Al at the Σ5 (310)[001] symmetric tilt grain boundary in bcc Mo (1.27 solute atoms per nm²) was studied in DFT (r2SCAN) (remark: this method missed its lab check), where its segregation energy from its most stable site in bulk Mo (negative if bound) (most stable site) equals -0.14 eV.